| Compound | Space group | Functional | Result | expt. |
|---|---|---|---|---|
| Al4La4BaLi10SiO20 | Cm, #8 | HSE06 hybrid DFT | density 4.43 g/cm³; energy above competing phases 39 meV/atom | - |
| Ti7C6N | C2/m, #12 | r2SCAN meta-GGA | density 4.98 g/cm³; energy above competing phases 0 meV/atom; cohesive energy 7.09 eV/atom; states at Fermi level 0.16 per eV per atom | - |
| W6Zn5K4O25 | R3, #146 | r2SCAN meta-GGA | density 3.96 g/cm³; cohesive energy 5.35 eV/atom | - |
| Ba2PtO2H2S2 | C2/m, #12 | r2SCAN meta-GGA | density 5.53 g/cm³; energy above competing phases 42 meV/atom; cohesive energy 4.59 eV/atom | - |
| ZrY2N3 | I4/mmm, #139 | r2SCAN meta-GGA | density 6.31 g/cm³; energy above competing phases 33 meV/atom; cohesive energy 6.66 eV/atom; states at Fermi level 0.18 per eV per atom | - |
| Hf2Au3KO6 | C2/m, #12 | r2SCAN meta-GGA | density 9.57 g/cm³; cohesive energy 5.49 eV/atom | - |
| Au20Co18Ge3 | P3, #143 | r2SCAN meta-GGA | density 14.55 g/cm³; energy above competing phases 64 meV/atom; cohesive energy 3.98 eV/atom; states at Fermi level 0.53 per eV per atom | - |
| Mo5B5Sb | Cmmm, #65 | r2SCAN meta-GGA | density 8.02 g/cm³; energy above competing phases 64 meV/atom; cohesive energy 6.02 eV/atom; states at Fermi level 0.35 per eV per atom | - |
| KSc35As28Te14 | P-3 | r2SCAN meta-GGA | density 4.60 g/cm³; energy above competing phases 52 meV/atom; cohesive energy 4.71 eV/atom; states at Fermi level 0.16 per eV per atom | - |
| Mg3TeSe2 | Imm2, #44 | r²SCAN+rVV10 | density 3.51 g/cm³; energy above competing phases 27 meV/atom; cohesive energy 3.52 eV/atom | - |
| CaCoSi2 | Pbcm | r2SCAN meta-GGA | density 3.92 g/cm³; energy above competing phases 25 meV/atom; cohesive energy 4.56 eV/atom; states at Fermi level 0.41 per eV per atom | - |
| Ni6ScSi4 | P-6m2, #187 | r2SCAN meta-GGA | density 6.39 g/cm³; energy above competing phases -19 meV/atom; cohesive energy 5.28 eV/atom; states at Fermi level 0.47 per eV per atom | - |
| Ca2Fe2O5 | Ima2 | r2SCAN meta-GGA | density 4.07 g/cm³; energy above competing phases -41 meV/atom; cohesive energy 5.50 eV/atom | Ca2Fe2O5 (orthorhombic, Pnma): density = 4026 kg/m³ (X-ray density) |
| MgCu3Ba6Li7Ge4Si2S24 | P2, #3 | r2SCAN meta-GGA | density 3.43 g/cm³; energy above competing phases 27 meV/atom; cohesive energy 4.17 eV/atom | - |
| CdMgS2 | P2_12_12_1, #19 | r²SCAN+rVV10 | density 3.41 g/cm³; cohesive energy 3.50 eV/atom | - |
| Cs2NaSiSe | P-42m | r²SCAN+rVV10 | density 3.67 g/cm³; energy above competing phases 51 meV/atom; cohesive energy 2.87 eV/atom | - |
| SnW10Ta5CsSb2 | C2/m, #12 | r²SCAN+rVV10 | density 14.22 g/cm³; energy above competing phases 62 meV/atom; cohesive energy 7.24 eV/atom; states at Fermi level 0.39 per eV per atom | - |
| Th2CsAs2P | P3m1, #156 | r²SCAN+rVV10 | density 6.74 g/cm³; energy above competing phases 26 meV/atom; cohesive energy 5.18 eV/atom | - |
| Ba2P | P6_3/mmc, #194 | r²SCAN+rVV10 | density 3.49 g/cm³; energy above competing phases 143 meV/atom; cohesive energy 3.58 eV/atom; states at Fermi level 0.40 per eV per atom | - |
| Hf2La2O7 pyrochlore | - | r2SCAN meta-GGA | density 7.93 g/cm³; energy above competing phases -70 meV/atom; cohesive energy 7.53 eV/atom | density = 7.84 g/cm³ (pyrochlore) |
| MnCoCu2O4 | P2/m, #10 | r²SCAN+U | density 5.75 g/cm³; energy above competing phases 13 meV/atom | - |
| V12Li5O30 | P2/m, #10 | r2SCAN meta-GGA | density 3.53 g/cm³; energy above competing phases 29 meV/atom; cohesive energy 5.72 eV/atom; states at Fermi level 0.12 per eV per atom | - |
| Ba4B11O20F | Cmc21 | r2SCAN meta-GGA | density 3.83 g/cm³; energy above competing phases -4 meV/atom; cohesive energy 6.62 eV/atom | - |
| ThAl4C4 | I4/m | r2SCAN meta-GGA | density 5.72 g/cm³; energy above competing phases -28 meV/atom; cohesive energy 5.97 eV/atom | - |